Computed values

We ran HSE on LiIn2BiSeS in Imm2 and found that its energy of mixing from LiIn2BiSe2 and LiIn2BiS2 in the I-4m2 structure is 1.906 meV/atom.
We ran HSE on Li2In4Bi2SeS3 in C2 and found that its energy of mixing from LiIn2BiSe2 and LiIn2BiS2 in the I-4m2 structure is 0.413 meV/atom.